Simulation summary

TlNa$_{2}$PSe$_{4}$ in I$\bar{4}$2m, at 6 GPa | AM05 | calculated E$_{gap}$ 1.66 eV